| Compound | Symmetry | Case | Functional | Remark | Surface energy [J/m2] |
|---|---|---|---|---|---|
| Zn2TeS | Pna21 | (010) facet | r2SCAN+rVV10 | - | 0.48 |
| wurtzite ZnO | P63mc | (11-20) surface | DFT-r2SCAN | - | 1.17 |
| MgZn2As2 | P-3m1 | (01-11) surface | r2SCAN+rVV10 | - | 0.81 |
| Ti5VC4 | C2/m | (11-2) surface | DFT-r2SCAN | - | 1.83 |
| InZnGeAs3 | C2221 | (021) facet | DFT-r2SCAN | - | 0.72 |
| melilite-type Be2Tm2GeO7 | - | (211) facet | DFT-r2SCAN | may be polar | 1.56 |
| Sn5Te7 | C2/m | (20-3) facet | DFT-PBEsol | - | 0.22 |
| TiZr2N2 | C2/m | (20-1) facet | r2SCAN+rVV10 | - | 1.95 |
| Zn2PtCa3 | Pnma | (001) facet | DFT-r2SCAN | - | 0.66 |
| Sc5Se3 | Pnma | (010) surface | DFT-r2SCAN | - | 0.71 |
| Ga8As7P | F-43m | (311) facet | DFT-r2SCAN | - | 0.91 |
| monoclinic copper germanium sulfide | Cc | (001) facet | r2SCAN+rVV10 | may be polar | 0.56 |
| SrAgP | P63/mmc | (10-13) surface | DFT-r2SCAN | - | 0.86 |
| ZnBiRbTe3 | Cmcm | (132) facet | r2SCAN+rVV10 | - | 0.36 |
| barium metatantalate (BaTa2O6) | Pmma | (010) facet | DFT-r2SCAN | - | 1.18 |
| Cu5Si | P-62m | (11-21) surface | r2SCAN+rVV10 | - | 1.77 |
| sodium tantalum oxide (NaTaO3) | Pnma | (021) facet | DFT-r2SCAN | perhaps lowered by a distortion | 0.47 |
| lanthanum monogermanide (LaGe) | Pnma | (001) facet | DFT-r2SCAN | - | 0.78 |
| GeSb2Se4 | R3m | (11-20) facet | r2SCAN+rVV10 | - | 0.47 |
| Sr7MgTa16O48 | Cm | (20-1) surface | DFT-r2SCAN | - | 1.06 |
| Cd3CaS4 | P-43m | (110) facet | r2SCAN+rVV10 | - | 0.59 |
| SnZnK2Te4 | I-42m | (301) facet | r2SCAN+rVV10 | - | 0.41 |
| MgPtIn | Pnma | (013) surface | r2SCAN+rVV10 | - | 1.30 |
| SnCdGeAsP | P1 | (110) facet | r2SCAN+rVV10 | - | 0.76 |